Cd$_2$S$_2$SeSn(11$\bar{2}$0) surface (space group #156), thickness t = 9.9 Å | SOGGA | ionization potential (IP) 4.59 eV
UCoAs2 (space group P4/nmm), neutral N interstitial, 32-atom cell | PBEsol | largest displacement magnitude among host-lattice atoms 0.423 Å